Relaxed structures from a DFT study of Al at the coincidence interface of Ru(0001) with TiN(001)

They can include metastable forms and reference structures, such as a clean host or a free molecule. Learned potentials proposed many of the starting structures, and made any amorphous part.

A slab (AlN44Ru95Ti44), relaxed in r2SCAN with the first 38 atoms held:
184
Lattice="-2.7043 9.368 0 -10.8172 0 0 0 0 32.19" pbc="T T F"
N -4.201 0.799 12.841
Ti -6.295 1.341 12.812
Ti -3.885 2.95 12.849
N -5.932 3.42 12.803
Ti -7.97 3.885 12.824
Ti -5.561 5.494 12.841
N -7.658 6.037 12.838
N -5.207 7.596 12.832
Ti -7.274 8.098 12.827
N -9.36 8.602 12.834
Ti -2.168 0.465 12.855
N -8.354 1.766 12.853
N -1.807 2.53 12.89
N -10.05 4.297 12.887
Ti -1.456 4.745 12.945
N -3.506 5.061 12.86
Ti -9.691 6.379 12.852
N -11.797 6.827 12.91
Ti -3.165 7.312 12.892
Ti -11.395 8.887 12.901
N -2.778 9.357 12.914
Ti -10.409 2.086 12.95
Ru -7.976 2.171 14.945
Ru -5.228 7.061 14.946
Ru -3.906 0.036 14.987
Ru -2.406 2.287 15.001
Ru -9.383 4.516 14.982
Ru -3.836 4.66 14.959
Ru -7.951 6.779 14.987
Ru -9.302 9.159 14.955
Ru -5.298 2.245 15.125
Ru -6.622 4.506 15.125
Ru -3.728 9.281 15.093
Ru -10.725 6.883 15.151
Ru -2.468 6.917 15.277
Ru -12.013 9.252 15.31
Ru -10.657 2.24 15.373
Ru -11.979 4.565 15.367
N -2.115 0.434 6.516
N -6.3 1.29 6.502
N -10.48 2.141 6.518
N -3.836 2.989 6.509
N -8.023 3.844 6.506
N -1.38 4.692 6.519
N -5.558 5.545 6.503
N -9.744 6.398 6.513
N -3.099 7.244 6.519
N -7.282 8.102 6.501
N -11.465 8.955 6.518
Ti -0.028 0.012 6.684
Ti -4.2 0.859 6.661
Ti -8.397 1.716 6.674
Ti -1.743 2.568 6.682
Ti -5.929 3.415 6.654
Ti -10.115 4.267 6.681
Ti -3.462 5.119 6.676
Ti -7.658 5.971 6.661
Ti -11.831 6.821 6.683
Ti -5.185 7.671 6.668
Ti -9.379 8.53 6.667
N -4.208 0.861 8.631
Ti -6.301 1.29 8.649
N -8.392 1.712 8.649
N -5.929 3.416 8.622
Ti -5.556 5.542 8.648
N -7.65 5.971 8.631
N -5.189 7.674 8.642
Ti -7.281 8.1 8.648
N -9.373 8.526 8.639
N -0.028 0.012 8.661
Ti -2.118 0.436 8.664
Ti -10.481 2.136 8.674
N -1.746 2.567 8.664
Ti -3.837 2.987 8.655
Ti -8.022 3.848 8.653
N -10.112 4.266 8.662
Ti -1.378 4.697 8.676
N -3.466 5.121 8.652
Ti -9.742 6.398 8.662
N -11.831 6.822 8.659
Ti -3.099 7.254 8.673
Ti -11.465 8.948 8.671
Ti -4.198 0.841 10.709
Ti -8.397 1.725 10.735
Ti -5.926 3.421 10.7
Ti -3.467 5.105 10.74
Ti -7.655 5.995 10.706
Ti -5.185 7.647 10.725
Ti -9.379 8.551 10.721
Ti -0.029 0.018 10.755
N -2.116 0.431 10.781
N -6.299 1.293 10.754
N -10.481 2.142 10.818
Ti -1.742 2.576 10.769
N -3.837 2.98 10.77
N -8.021 3.852 10.761
Ti -10.118 4.257 10.772
N -1.377 4.691 10.819
N -5.56 5.54 10.761
N -9.743 6.401 10.78
Ti -11.83 6.812 10.754
N -3.097 7.245 10.8
N -7.282 8.101 10.755
N -11.467 8.955 10.802
Ru -6.582 7.727 17.116
Ru -7.892 0.669 17.226
Ru -5.225 0.676 17.151
Ru -2.514 0.672 17.177
Ru -6.586 2.996 17.206
Ru -3.873 3.026 17.186
Ru -7.925 5.33 17.176
Ru -5.228 5.387 17.163
Ru -9.264 7.673 17.16
Ru -3.894 7.699 17.209
Ru -9.243 3.029 17.273
Ru -10.594 5.374 17.297
Ru -2.545 5.357 17.317
Ru -11.973 7.713 17.338
Ru -10.641 0.679 17.353
Ru -1.2 3.009 17.351
Ru -5.223 2.232 19.332
Ru -6.571 4.579 19.331
Ru -3.901 4.574 19.34
Ru -7.919 6.92 19.323
Ru -5.244 6.923 19.336
Ru -9.265 9.25 19.332
Ru -6.581 9.258 19.32
Ru -10.62 2.249 19.399
Ru -7.919 2.229 19.358
Ru -2.55 2.22 19.363
Ru -11.983 4.592 19.391
Ru -9.264 4.579 19.368
Ru -10.614 6.925 19.386
Ru -2.536 6.927 19.381
Ru -11.966 9.274 19.395
Ru -3.9 9.257 19.363
Ru -10.637 0.672 21.511
Ru -7.918 0.672 21.514
Ru -5.222 0.676 21.477
Ru -2.527 0.682 21.509
Ru -9.276 3.02 21.529
Ru -6.571 3.02 21.49
Ru -3.878 3.016 21.495
Ru -1.178 3.011 21.495
Ru -10.624 5.361 21.512
Ru -7.921 5.362 21.488
Ru -5.231 5.366 21.487
Ru -2.53 5.359 21.514
Ru -11.978 7.701 21.51
Ru -9.276 7.7 21.5
Ru -6.573 7.702 21.488
Ru -3.886 7.704 21.492
Ru -10.634 2.241 23.648
Ru -7.923 2.23 23.638
Ru -5.228 2.234 23.648
Ru -2.526 2.238 23.65
Ru -11.997 4.584 23.615
Ru -9.271 4.582 23.645
Ru -6.58 4.579 23.646
Ru -3.871 4.582 23.606
Ru -7.926 6.925 23.639
Ru -5.228 6.918 23.648
Ru -2.527 6.912 23.613
Ru -11.987 9.266 23.648
Ru -9.273 9.262 23.641
Ru -6.581 9.259 23.637
Ru -3.879 9.262 23.643
Ru -10.629 6.92 23.655
Ru -7.938 0.637 25.689
Ru -10.65 0.7 25.682
Ru -5.205 0.696 25.686
Ru -2.511 0.652 25.693
Ru -9.284 3.017 25.688
Ru -6.571 3.022 25.686
Ru -3.906 2.991 25.697
Ru -1.145 2.987 25.694
Ru -5.255 5.345 25.694
Ru -10.6 5.355 25.695
Ru -7.926 5.364 25.685
Ru -11.961 7.73 25.694
Ru -9.293 7.694 25.697
Ru -6.562 7.7 25.695
Ru -3.892 7.734 25.693
Al -2.523 5.358 25.839

A slab (AlN44Ru95Ti44), relaxed in r2SCAN with the first 38 atoms held:
184
Lattice="-2.7043 9.368 0 -10.8172 0 0 0 0 32.19" pbc="T T F"
N -4.201 0.799 12.841
Ti -6.295 1.341 12.812
Ti -3.885 2.95 12.849
N -5.932 3.42 12.803
Ti -7.97 3.885 12.824
Ti -5.561 5.494 12.841
N -7.658 6.037 12.838
N -5.207 7.596 12.832
Ti -7.274 8.098 12.827
N -9.36 8.602 12.834
Ti -2.168 0.465 12.855
N -8.354 1.766 12.853
N -1.807 2.53 12.89
N -10.05 4.297 12.887
Ti -1.456 4.745 12.945
N -3.506 5.061 12.86
Ti -9.691 6.379 12.852
N -11.797 6.827 12.91
Ti -3.165 7.312 12.892
Ti -11.395 8.887 12.901
N -2.778 9.357 12.914
Ti -10.409 2.086 12.95
Ru -7.976 2.171 14.945
Ru -5.228 7.061 14.946
Ru -3.906 0.036 14.987
Ru -2.406 2.287 15.001
Ru -9.383 4.516 14.982
Ru -3.836 4.66 14.959
Ru -7.951 6.779 14.987
Ru -9.302 9.159 14.955
Ru -5.298 2.245 15.125
Ru -6.622 4.506 15.125
Ru -3.728 9.281 15.093
Ru -10.725 6.883 15.151
Ru -2.468 6.917 15.277
Ru -12.013 9.252 15.31
Ru -10.657 2.24 15.373
Ru -11.979 4.565 15.367
N -2.115 0.434 6.516
N -6.3 1.29 6.502
N -10.48 2.142 6.518
N -3.836 2.989 6.51
N -8.023 3.845 6.506
N -1.379 4.692 6.52
N -5.558 5.545 6.503
N -9.744 6.399 6.513
N -3.099 7.245 6.52
N -7.282 8.102 6.501
N -11.465 8.956 6.519
Ti -0.028 0.012 6.684
Ti -4.2 0.86 6.661
Ti -8.398 1.717 6.674
Ti -1.743 2.568 6.682
Ti -5.929 3.415 6.655
Ti -10.115 4.267 6.681
Ti -3.462 5.119 6.676
Ti -7.658 5.972 6.661
Ti -11.831 6.822 6.683
Ti -5.185 7.671 6.668
Ti -9.379 8.53 6.667
N -4.208 0.861 8.631
Ti -6.301 1.29 8.649
N -8.392 1.713 8.649
N -5.929 3.417 8.622
Ti -5.557 5.543 8.648
N -7.65 5.972 8.631
N -5.189 7.675 8.642
Ti -7.281 8.1 8.648
N -9.373 8.527 8.64
N -0.027 0.012 8.661
Ti -2.118 0.436 8.665
Ti -10.481 2.137 8.674
N -1.746 2.568 8.664
Ti -3.837 2.987 8.656
Ti -8.022 3.848 8.653
N -10.112 4.267 8.663
Ti -1.377 4.697 8.677
N -3.466 5.121 8.652
Ti -9.741 6.398 8.662
N -11.831 6.823 8.659
Ti -3.099 7.254 8.673
Ti -11.465 8.949 8.672
Ti -4.198 0.841 10.709
Ti -8.398 1.726 10.736
Ti -5.926 3.421 10.7
Ti -3.467 5.105 10.739
Ti -7.655 5.995 10.707
Ti -5.185 7.648 10.725
Ti -9.379 8.552 10.721
Ti -0.029 0.018 10.756
N -2.116 0.432 10.782
N -6.299 1.293 10.753
N -10.481 2.142 10.818
Ti -1.742 2.576 10.769
N -3.837 2.981 10.77
N -8.021 3.853 10.761
Ti -10.118 4.257 10.773
N -1.377 4.691 10.819
N -5.56 5.541 10.761
N -9.743 6.402 10.78
Ti -11.83 6.813 10.754
N -3.097 7.245 10.8
N -7.282 8.102 10.756
N -11.467 8.955 10.803
Ru -5.224 0.675 17.149
Ru -6.585 7.726 17.113
Ru -7.894 0.666 17.229
Ru -2.516 0.67 17.171
Ru -6.587 2.999 17.205
Ru -3.876 3.025 17.19
Ru -7.926 5.328 17.176
Ru -5.228 5.385 17.167
Ru -9.264 7.673 17.169
Ru -3.891 7.698 17.22
Ru -9.248 3.029 17.281
Ru -1.2 3.006 17.35
Ru -10.592 5.372 17.296
Ru -2.552 5.352 17.299
Ru -11.975 7.716 17.342
Ru -10.638 0.679 17.359
Ru -5.222 2.231 19.331
Ru -6.569 4.58 19.335
Ru -3.9 4.569 19.34
Ru -7.917 6.918 19.325
Ru -5.244 6.922 19.329
Ru -9.26 9.249 19.327
Ru -6.582 9.257 19.315
Ru -7.919 2.23 19.353
Ru -2.554 2.221 19.353
Ru -10.622 2.253 19.398
Ru -11.984 4.591 19.385
Ru -9.266 4.576 19.373
Ru -10.611 6.921 19.372
Ru -2.541 6.92 19.375
Ru -11.968 9.27 19.423
Ru -3.902 9.256 19.36
Ru -10.641 0.673 21.489
Ru -7.912 0.677 21.491
Ru -5.22 0.676 21.478
Ru -2.528 0.678 21.505
Ru -9.275 3.014 21.524
Ru -6.57 3.016 21.482
Ru -3.877 3.018 21.512
Ru -1.179 3.015 21.503
Ru -10.631 5.358 21.517
Ru -7.919 5.362 21.488
Ru -5.229 5.362 21.499
Ru -2.528 5.357 21.499
Ru -11.984 7.692 21.491
Ru -9.271 7.703 21.488
Ru -6.577 7.704 21.481
Ru -3.879 7.702 21.494
Ru -7.923 2.256 23.646
Ru -9.283 4.591 23.648
Ru -6.583 4.558 23.645
Ru -3.869 4.587 23.647
Ru -10.614 6.915 23.646
Ru -7.926 6.922 23.637
Ru -5.228 6.918 23.638
Al -11.983 9.264 23.642
Ru -9.258 9.25 23.642
Ru -6.581 9.261 23.647
Ru -3.897 9.251 23.648
Ru -5.228 2.233 23.654
Ru -2.523 2.234 23.654
Ru -10.636 2.253 23.655
Ru -11.984 4.568 23.661
Ru -2.54 6.909 23.651
Ru -10.643 0.678 25.696
Ru -7.916 0.679 25.698
Ru -5.231 0.671 25.691
Ru -2.517 0.671 25.694
Ru -9.281 3.037 25.681
Ru -6.578 3.007 25.694
Ru -3.879 3.028 25.694
Ru -1.161 2.994 25.697
Ru -10.633 5.375 25.696
Ru -7.924 5.365 25.692
Ru -5.238 5.357 25.688
Ru -2.517 5.366 25.691
Ru -11.984 7.689 25.693
Ru -9.261 7.686 25.677
Ru -6.575 7.684 25.693
Ru -3.891 7.688 25.676

A slab (AlN44Ru96Ti44), relaxed in r2SCAN with the first 38 atoms held:
185
Lattice="-2.7043 9.368 0 -10.8172 0 0 0 0 32.19" pbc="T T F"
N -4.201 0.799 12.841
Ti -6.295 1.341 12.812
Ti -3.885 2.95 12.849
N -5.932 3.42 12.803
Ti -7.97 3.885 12.824
Ti -5.561 5.494 12.841
N -7.658 6.037 12.838
N -5.207 7.596 12.832
Ti -7.274 8.098 12.827
N -9.36 8.602 12.834
Ti -2.168 0.465 12.855
N -8.354 1.766 12.853
N -1.807 2.53 12.89
N -10.05 4.297 12.887
Ti -1.456 4.745 12.945
N -3.506 5.061 12.86
Ti -9.691 6.379 12.852
N -11.797 6.827 12.91
Ti -3.165 7.312 12.892
Ti -11.395 8.887 12.901
N -2.778 9.357 12.914
Ti -10.409 2.086 12.95
Ru -7.976 2.171 14.945
Ru -5.228 7.061 14.946
Ru -3.906 0.036 14.987
Ru -2.406 2.287 15.001
Ru -9.383 4.516 14.982
Ru -3.836 4.66 14.959
Ru -7.951 6.779 14.987
Ru -9.302 9.159 14.955
Ru -5.298 2.245 15.125
Ru -6.622 4.506 15.125
Ru -3.728 9.281 15.093
Ru -10.725 6.883 15.151
Ru -2.468 6.917 15.277
Ru -12.013 9.252 15.31
Ru -10.657 2.24 15.373
Ru -11.979 4.565 15.367
Al -7.281 8.102 4.652
N -2.094 0.453 6.536
N -6.313 1.311 6.526
N -10.482 2.145 6.527
N -3.833 2.989 6.51
N -8.024 3.845 6.507
N -1.377 4.69 6.529
N -5.545 5.524 6.527
N -9.764 6.381 6.534
N -3.097 7.242 6.52
N -7.281 8.101 6.535
N -11.467 8.959 6.519
Ti -4.201 0.954 6.621
Ti -7.657 5.879 6.621
Ti -5.104 7.635 6.623
Ti -9.458 8.566 6.622
Ti -0.017 0.039 6.685
Ti -8.393 1.744 6.681
Ti -1.727 2.569 6.688
Ti -5.929 3.416 6.665
Ti -10.13 4.266 6.686
Ti -3.465 5.091 6.683
Ti -11.842 6.796 6.684
N -4.208 0.862 8.621
N -5.929 3.417 8.629
N -7.65 5.972 8.62
N -5.187 7.673 8.629
Ti -7.281 8.101 8.563
N -9.375 8.528 8.628
N -0.029 0.015 8.665
Ti -2.13 0.418 8.657
Ti -6.298 1.271 8.656
N -8.393 1.713 8.654
Ti -10.484 2.131 8.686
N -1.743 2.566 8.669
Ti -3.829 2.983 8.67
Ti -8.03 3.851 8.667
N -10.115 4.268 8.668
Ti -1.374 4.703 8.688
N -3.465 5.121 8.657
Ti -5.56 5.562 8.656
Ti -9.729 6.417 8.654
N -11.829 6.821 8.662
Ti -3.09 7.261 8.676
Ti -11.473 8.942 8.675
Ti -4.199 0.841 10.715
Ti -8.393 1.728 10.736
Ti -5.926 3.42 10.702
Ti -3.471 5.103 10.739
Ti -7.654 5.994 10.713
Ti -5.186 7.65 10.734
N -7.282 8.101 10.744
Ti -9.377 8.55 10.73
Ti -0.029 0.02 10.757
N -2.117 0.431 10.78
N -6.298 1.294 10.756
N -10.481 2.143 10.822
Ti -1.744 2.578 10.772
N -3.838 2.977 10.773
N -8.02 3.857 10.764
Ti -10.116 4.255 10.775
N -1.377 4.69 10.824
N -5.561 5.54 10.763
N -9.741 6.402 10.779
Ti -11.831 6.81 10.755
N -3.1 7.246 10.798
N -11.464 8.955 10.8
Ru -6.587 7.73 17.115
Ru -7.896 0.672 17.227
Ru -5.228 0.677 17.151
Ru -2.517 0.674 17.175
Ru -6.588 2.999 17.206
Ru -3.878 3.028 17.189
Ru -7.928 5.331 17.175
Ru -5.231 5.388 17.166
Ru -9.264 7.675 17.159
Ru -3.894 7.702 17.211
Ru -9.247 3.033 17.276
Ru -10.598 5.377 17.3
Ru -2.552 5.356 17.304
Ru -11.977 7.715 17.338
Ru -10.644 0.681 17.355
Ru -1.202 3.011 17.352
Ru -5.229 2.237 19.335
Ru -6.575 4.584 19.334
Ru -3.906 4.577 19.341
Ru -7.923 6.924 19.323
Ru -5.249 6.927 19.325
Ru -9.271 9.255 19.332
Ru -6.587 9.263 19.319
Ru -7.924 2.233 19.358
Ru -2.558 2.227 19.355
Ru -10.627 2.256 19.401
Ru -11.988 4.596 19.391
Ru -9.273 4.584 19.372
Ru -10.621 6.93 19.379
Ru -2.541 6.93 19.381
Ru -11.974 9.278 19.398
Ru -3.903 9.26 19.364
Ru -10.645 0.68 21.512
Ru -7.926 0.682 21.514
Ru -5.229 0.682 21.479
Ru -2.534 0.684 21.506
Ru -9.281 3.024 21.526
Ru -6.578 3.026 21.486
Ru -3.884 3.028 21.506
Ru -1.184 3.022 21.503
Ru -10.635 5.367 21.522
Ru -7.928 5.37 21.489
Ru -5.235 5.371 21.497
Ru -2.537 5.366 21.502
Ru -11.99 7.706 21.518
Ru -9.276 7.709 21.494
Ru -6.585 7.711 21.483
Ru -3.888 7.71 21.5
Ru -7.93 2.246 23.641
Ru -5.235 2.242 23.644
Ru -2.534 2.245 23.645
Ru -9.283 4.589 23.645
Ru -6.585 4.587 23.645
Ru -3.885 4.587 23.641
Ru -10.635 6.932 23.647
Ru -7.935 6.929 23.639
Ru -5.237 6.928 23.638
Ru -2.534 6.929 23.649
Ru -11.991 9.273 23.648
Ru -9.284 9.27 23.639
Ru -6.589 9.268 23.638
Ru -3.886 9.271 23.646
Ru -10.643 2.246 23.651
Ru -11.996 4.587 23.651
Ru -10.64 0.68 25.686
Ru -7.934 0.683 25.688
Ru -5.229 0.683 25.686
Ru -2.535 0.685 25.688
Ru -9.289 3.027 25.691
Ru -6.581 3.026 25.687
Ru -3.887 3.025 25.689
Ru -1.175 3.023 25.687
Ru -10.644 5.369 25.69
Ru -7.933 5.368 25.688
Ru -5.237 5.366 25.688
Ru -2.528 5.369 25.686
Ru -11.993 7.707 25.687
Ru -9.285 7.708 25.688
Ru -6.584 7.708 25.687
Ru -3.884 7.713 25.686

A slab (N44Ru96Ti44), relaxed in r2SCAN with the first 38 atoms held:
184
Lattice="-2.7043 9.368 0 -10.8172 0 0 0 0 32.19" pbc="T T F"
N -4.201 0.799 12.841
Ti -6.295 1.341 12.812
Ti -3.885 2.95 12.849
N -5.932 3.42 12.803
Ti -7.97 3.885 12.824
Ti -5.561 5.494 12.841
N -7.658 6.037 12.838
N -5.207 7.596 12.832
Ti -7.274 8.098 12.827
N -9.36 8.602 12.834
Ti -2.168 0.465 12.855
N -8.354 1.766 12.853
N -1.807 2.53 12.89
N -10.05 4.297 12.887
Ti -1.456 4.745 12.945
N -3.506 5.061 12.86
Ti -9.691 6.379 12.852
N -11.797 6.827 12.91
Ti -3.165 7.312 12.892
Ti -11.395 8.887 12.901
N -2.778 9.357 12.914
Ti -10.409 2.086 12.95
Ru -7.976 2.171 14.945
Ru -5.228 7.061 14.946
Ru -3.906 0.036 14.987
Ru -2.406 2.287 15.001
Ru -9.383 4.516 14.982
Ru -3.836 4.66 14.959
Ru -7.951 6.779 14.987
Ru -9.302 9.159 14.955
Ru -5.298 2.245 15.125
Ru -6.622 4.506 15.125
Ru -3.728 9.281 15.093
Ru -10.725 6.883 15.151
Ru -2.468 6.917 15.277
Ru -12.013 9.252 15.31
Ru -10.657 2.24 15.373
Ru -11.979 4.565 15.367
N -2.115 0.434 6.516
N -6.3 1.29 6.502
N -10.48 2.142 6.518
N -3.836 2.989 6.509
N -8.023 3.845 6.506
N -1.38 4.692 6.519
N -5.559 5.545 6.503
N -9.744 6.399 6.513
N -3.099 7.245 6.519
N -7.282 8.102 6.501
N -11.465 8.955 6.518
Ti -0.028 0.012 6.684
Ti -4.201 0.86 6.661
Ti -8.397 1.716 6.674
Ti -1.743 2.567 6.682
Ti -5.93 3.415 6.654
Ti -10.116 4.267 6.68
Ti -3.462 5.118 6.675
Ti -7.658 5.971 6.661
Ti -11.831 6.823 6.683
Ti -5.185 7.672 6.668
Ti -9.378 8.529 6.667
N -4.208 0.861 8.631
Ti -6.301 1.29 8.649
N -8.392 1.713 8.649
N -5.93 3.416 8.622
Ti -5.556 5.543 8.648
N -7.65 5.972 8.631
N -5.189 7.674 8.641
Ti -7.281 8.1 8.647
N -9.373 8.526 8.64
N -0.028 0.012 8.661
Ti -2.118 0.436 8.665
Ti -10.481 2.137 8.674
N -1.746 2.568 8.664
Ti -3.837 2.987 8.655
Ti -8.022 3.848 8.653
N -10.112 4.267 8.662
Ti -1.378 4.697 8.676
N -3.466 5.121 8.652
Ti -9.742 6.398 8.662
N -11.831 6.823 8.659
Ti -3.099 7.254 8.673
Ti -11.465 8.948 8.671
Ti -4.198 0.841 10.709
Ti -8.398 1.725 10.736
Ti -5.926 3.421 10.699
Ti -3.467 5.105 10.739
Ti -7.655 5.995 10.707
Ti -5.185 7.648 10.725
Ti -9.379 8.551 10.721
Ti -0.029 0.018 10.756
N -2.116 0.431 10.781
N -6.299 1.293 10.754
N -10.481 2.142 10.818
Ti -1.742 2.575 10.769
N -3.837 2.981 10.771
N -8.021 3.852 10.761
Ti -10.118 4.257 10.772
N -1.377 4.691 10.819
N -5.56 5.541 10.761
N -9.743 6.402 10.78
Ti -11.83 6.813 10.754
N -3.097 7.245 10.8
N -7.282 8.101 10.755
N -11.467 8.955 10.802
Ru -6.584 7.726 17.114
Ru -7.893 0.667 17.226
Ru -5.226 0.674 17.151
Ru -2.515 0.67 17.175
Ru -6.586 2.996 17.206
Ru -3.875 3.024 17.188
Ru -7.926 5.328 17.176
Ru -5.229 5.384 17.166
Ru -9.262 7.672 17.159
Ru -3.892 7.698 17.212
Ru -9.245 3.029 17.275
Ru -10.595 5.373 17.299
Ru -2.55 5.353 17.304
Ru -11.974 7.711 17.338
Ru -10.642 0.678 17.355
Ru -1.2 3.007 17.352
Ru -5.224 2.23 19.334
Ru -6.57 4.577 19.334
Ru -3.901 4.57 19.341
Ru -7.918 6.917 19.322
Ru -5.244 6.92 19.325
Ru -9.266 9.249 19.332
Ru -6.582 9.256 19.318
Ru -10.622 2.249 19.401
Ru -7.92 2.225 19.357
Ru -2.553 2.22 19.355
Ru -11.983 4.589 19.391
Ru -9.269 4.577 19.371
Ru -10.617 6.923 19.378
Ru -2.536 6.923 19.381
Ru -11.969 9.271 19.397
Ru -3.898 9.253 19.364
Ru -10.638 0.67 21.511
Ru -7.919 0.672 21.513
Ru -5.222 0.672 21.478
Ru -2.527 0.674 21.505
Ru -9.275 3.014 21.526
Ru -6.572 3.016 21.485
Ru -3.878 3.018 21.505
Ru -1.178 3.012 21.503
Ru -10.629 5.357 21.521
Ru -7.921 5.36 21.488
Ru -5.228 5.362 21.497
Ru -2.53 5.356 21.501
Ru -11.984 7.696 21.518
Ru -9.27 7.699 21.493
Ru -6.579 7.701 21.482
Ru -3.881 7.7 21.499
Ru -10.635 2.234 23.65
Ru -7.923 2.234 23.64
Ru -5.227 2.23 23.644
Ru -2.526 2.233 23.644
Ru -11.989 4.575 23.65
Ru -9.275 4.577 23.643
Ru -6.578 4.575 23.644
Ru -3.877 4.575 23.64
Ru -10.628 6.92 23.646
Ru -7.927 6.918 23.639
Ru -5.23 6.916 23.638
Ru -2.526 6.918 23.648
Ru -11.984 9.261 23.647
Ru -9.277 9.259 23.639
Ru -6.582 9.256 23.637
Ru -3.879 9.259 23.645
Ru -10.631 0.667 25.685
Ru -7.926 0.67 25.688
Ru -5.221 0.67 25.686
Ru -2.527 0.673 25.687
Ru -9.281 3.014 25.69
Ru -6.573 3.013 25.686
Ru -3.878 3.012 25.688
Ru -1.167 3.011 25.686
Ru -10.636 5.355 25.689
Ru -7.925 5.356 25.687
Ru -5.229 5.352 25.688
Ru -2.519 5.357 25.685
Ru -11.985 7.694 25.686
Ru -9.277 7.695 25.687
Ru -6.576 7.695 25.686
Ru -3.876 7.7 25.685
